r2SCAN with HSE06 band edges gives the Au interstitial ($\mathrm{Au_{i}}$) in β-Si$_3$N$_4$ [P6$_3$/m, #176] (under the most favourable growth conditions for the dopant, Δμ_Au = 0 eV relative to the elemental phase) (remark: a lower state may be missing; not checked against measurements) a defect formation energy of the +2 charge state for E$_F$ at the valence band edge of 1.71 eV, a defect formation energy of the +1 charge state for E$_F$ at the valence band edge of 1.61 eV, a defect formation energy of the 0 charge state for E$_F$ at the valence band edge of 4.80 eV, a defect formation energy of the -1 charge state for E$_F$ at the valence band edge of 8.20 eV and a formation energy with the Fermi level at midgap of 4.50 eV. r2SCAN ΔSCF on r2SCAN+rVV10 geometries gives an O atom (bonded to C, and to Al of the surface) of intact adsorbed RuCpEt(CO)2 on a-Al$_2$O$_3$ (7.2 OH/nm²) (coverage = 0.90/nm2) (remark: its lab check passed, but had no case like this; one small patch, and a learned potential made the glass; the surface is metastable, as it has a lower form) an O 1s core ionization energy (relative to the vacuum level of the surface with no adsorbate, calibrated using one experimental peak) of 538.91 eV, an O 1s core-level shift with respect to the substrate line of 2.87 eV, an O 1s initial-state shift vs. the substrate line of 3.13 eV and a final-state (screening) contribution to the O 1s binding energy shift from the substrate line of -0.26 eV.